First-principles data

4H-SiC in P6_3mc, point defect Al_Si, Wyckoff 2b site, 4-fold coordinated by C, mean neighbour distance 1.89 Å by HSE06 -> nearest-neighbour Al–C distance, charge state 0 1.96 Å, off-center displacement of Al (charge state 0) 0.02 Å